diamond cubic Si [Fd-3m], W on Si's site, charge 0, spin 1, about Td symmetry, nucleus: Si with 4 Si at 2.36 Å, 3.88 Å from the atom with the most spin, mean of 12 alike | r2SCAN on HSE06 geometries (remark: the isotropic part lacks core polarization) | ²⁹Si a_iso -19.5 MHz | axial spin-dipolar term b of the ²⁹Si A-tensor (A∥ = a_iso + 2b) -1.27 MHz